Calculated properties

Formula	Space group	Case	Method	Remark	Result
GaAl2As3	P3m1	neutral missing As atom (next to 1 Al and 3 Ga), 24-atom supercell, referenced to the pure elements	AM05	doubtful: it includes the strain energy of another functional's geometry	defect formation energy 3.13 eV
Zr4IrPt	P4/mcc	neutral interstitial Pt, 24-atom supercell, referenced to the pure elements	vdW-DF-C09	doubtful: it includes the strain energy of another functional's geometry	defect formation energy 0.23 eV
K2Pd2CoS4	Fmmm	-	PBEsol+SOC	-	net moment 0.11 μB per atom
Ba3Sn2O7	I4/mmm	Nb substituting for Sn, 1 in 4	PBEsol+DMFT	-	largest lasting moment of a d shell in the paramagnet 0.891 μB; largest instantaneous moment of a d shell 1.489 μB
ZrCo5	F-43m	-	revTPSS	-	density of states within about 0.4 eV of the Fermi level 1.293 states/eV per atom; spin polarisation near the Fermi level -70.74 %; largest spin moment on one atom 1.714 μB
Y4Pd2Ag	R-3m	Cd substituting for Pd, 1 in 8	DFT (PBEsol)	-	substitution energy 1.13 eV
MnMo5Ru2C4N4	Cm	middle one of the dopant pairs	r2SCAN meta-GGA	-	shortest distance between the two Mn atoms 3.896 Å
Zr4ZnInC2	P-6m2	(11-20) surface, 6.6 Å film	r2SCAN meta-GGA	-	density of states within about 0.2 eV of the Fermi level 0.630 states/eV per atom
MgCu2P2O8	P1	neutral P interstitial, 26-atom cell, from the pure elements	MACE-MPA-0 (machine-learned potential)	-	defect formation energy 1.30 eV
Ba4SSe3	R-3m	(11-20) surface, 9.2 Å film	HISS	-	electron affinity 1.58 eV
RhNi3	Pm-3m	(111) surface plane, 6.2 Å thin film	HSEsol	doubtful	work function 4.40 eV
Ba2YO3F	P4/nmm	-	SevenNet-0 (machine-learned potential)	-	energy of formation -3.20 eV per atom